Computed values

Q: What does r2SCAN+U shifted to the HSE06 gap give for BaMoSbO$_{6}$ in #149?
A: The refractive index extrapolated to infinite wavelength is 2.03, the electronic contribution to the dielectric constant is 4.11, the index of refraction n for 589 nm light is 2.13, the long-wavelength birefringence is 0.099, the refractive-index anisotropy at 589 nm is 0.173 and the photon energy hν at the 1 per micron onset of direct absorption is 2.36 eV.

Q: What does r2SCAN shifted to the HSE06 gap give for Ag$_{4}$SiSe$_{4}$ in #8?
A: The refractive index extrapolated to infinite wavelength is 2.93, the electronic contribution to the dielectric constant is 8.60, the index of refraction n for 589 nm light is 3.68, the long-wavelength birefringence is 0.308, the refractive-index anisotropy at 589 nm is 0.764 and the photon energy hν at the 1 per micron onset of direct absorption is 1.60 eV.

Task: estimate the r2SCAN+rVV10 shifted to the HSE06 gap result for KAcSeS in #160.
Answer: refractive index extrapolated to infinite wavelength 2.12, electronic contribution to the dielectric constant 4.51, index of refraction n for 589 nm light 2.22, long-wavelength birefringence 0.097, refractive-index anisotropy at 589 nm 0.120 and Abbe number V$_{d}$ 15

Task: estimate the r2SCAN+rVV10 shifted to the HSE06 gap result for KMgZnBr$_{5}$ in #15.
Answer: refractive index extrapolated to infinite wavelength 1.80, electronic contribution to the dielectric constant 3.24, index of refraction n for 589 nm light 1.84, long-wavelength birefringence 0.029, refractive-index anisotropy at 589 nm 0.034 and Abbe number V$_{d}$ 32

Task: estimate the r2SCAN shifted to the HSE06 gap result for RbK2MnH6 in Fm-3m.
Answer: refractive index extrapolated to infinite wavelength 1.70, electronic contribution to the dielectric constant 2.90, index of refraction n for 589 nm light 1.74, photon energy hν at the 1 per micron onset of direct absorption 4.25 eV, theoretical optical absorption onset relative to E$_{g}$ 1.88 eV and photon energy hν at the 10 per micron onset of direct absorption 5.29 eV

Task: estimate the r2SCAN+rVV10 shifted to the HSE06 gap result for AcH2At in P-3m1.
Answer: refractive index extrapolated to infinite wavelength 2.28, electronic contribution to the dielectric constant 5.18, index of refraction n for 589 nm light 2.39, long-wavelength birefringence 0.022, refractive-index anisotropy at 589 nm 0.026 and Abbe number V$_{d}$ 16

Task: estimate the r2SCAN+rVV10 shifted to the HSE06 gap result for LaZnCl$_{5}$ in #15.
Answer: refractive index extrapolated to infinite wavelength 1.70, electronic contribution to the dielectric constant 2.88, index of refraction n for 589 nm light 1.72, long-wavelength birefringence 0.018, refractive-index anisotropy at 589 nm 0.019 and Abbe number V$_{d}$ 38

Task: estimate the r2SCAN+U shifted to the HSE06 gap result for ZnCo$_{3}$Fe$_{8}$O$_{16}$ in #115.
Answer: refractive index extrapolated to infinite wavelength 2.21, electronic contribution to the dielectric constant 4.87, index of refraction n for 589 nm light 2.33, long-wavelength birefringence 0.000, refractive-index anisotropy at 589 nm 0.000 and photon energy hν at the 1 per micron onset of direct absorption 2.87 eV

In the lab, Bi2VO5.5 (alloy) shows a refractive index of 2.42 (visible range, exact wavelength not stated; sol-gel film annealed at 650 C, spectroscopic ellipsometry).
Q: What does r2SCAN shifted to the HSE06 gap give for Bi$_{4}$V$_{2}$O$_{11}$ in #14?
A: The refractive index extrapolated to infinite wavelength is 2.33, the electronic contribution to the dielectric constant is 5.44, the index of refraction n for 589 nm light is 2.44, the long-wavelength birefringence is 0.030, the refractive-index anisotropy at 589 nm is 0.039 and the Abbe number V$_{d}$ is 17.

Q: What does r2SCAN+rVV10 shifted to the HSE06 gap give for C4H10Cl2N2NiO2 in P21/c?
A: The refractive index extrapolated to infinite wavelength is 1.59, the electronic contribution to the dielectric constant is 2.53, the index of refraction n for 589 nm light is 1.60, the long-wavelength birefringence is 0.118, the refractive-index anisotropy at 589 nm is 0.124 and the Abbe number V$_{d}$ is 56.

Task: estimate the r2SCAN shifted to the HSE06 gap result for Sr3Th3PuN8 in R-3m.
Answer: refractive index extrapolated to infinite wavelength 2.47, electronic contribution to the dielectric constant 6.09, index of refraction n for 589 nm light 2.67, long-wavelength birefringence 0.262, refractive-index anisotropy at 589 nm 0.369 and photon energy hν at the 1 per micron onset of direct absorption 2.42 eV

Q: What does r2SCAN+rVV10 shifted to the HSE06 gap give for Ba5As2PO in Cmc21?
A: The refractive index extrapolated to infinite wavelength is 3.06, the electronic contribution to the dielectric constant is 9.36, the index of refraction n for 589 nm light is 3.05, the long-wavelength birefringence is 0.729, the refractive-index anisotropy at 589 nm is 0.443 and the photon energy hν at the 1 per micron onset of direct absorption is 0.85 eV.

Task: estimate the r2SCAN+rVV10 shifted to the HSE06 gap result for SnCl$_{4}$·8H$_{2}$O in #15.
Answer: refractive index extrapolated to infinite wavelength 1.59, electronic contribution to the dielectric constant 2.52, index of refraction n for 589 nm light 1.60, long-wavelength birefringence 0.029, refractive-index anisotropy at 589 nm 0.031 and Abbe number V$_{d}$ 47

Q: What does r2SCAN+U shifted to the HSE06 gap give for MnTaNbO$_{6}$ in #18?
A: The refractive index extrapolated to infinite wavelength is 2.19, the electronic contribution to the dielectric constant is 4.81, the index of refraction n for 589 nm light is 2.27, the long-wavelength birefringence is 0.069, the refractive-index anisotropy at 589 nm is 0.082 and the Abbe number V$_{d}$ is 21.

Task: estimate the r2SCAN+rVV10 shifted to the HSE06 gap result for C$_{4}$H$_{10}$I$_{3}$NZr in #2.
Answer: refractive index extrapolated to infinite wavelength 1.99, electronic contribution to the dielectric constant 3.96, index of refraction n for 589 nm light 2.09, long-wavelength birefringence 0.098, refractive-index anisotropy at 589 nm 0.140 and Abbe number V$_{d}$ 12

Task: estimate the r2SCAN shifted to the HSE06 gap result for Li3Pm2TbSe6 in C2/m.
Answer: refractive index extrapolated to infinite wavelength 2.49, electronic contribution to the dielectric constant 6.20, index of refraction n for 589 nm light 2.68, long-wavelength birefringence 0.110, refractive-index anisotropy at 589 nm 0.148 and photon energy hν at the 1 per micron onset of direct absorption 3.25 eV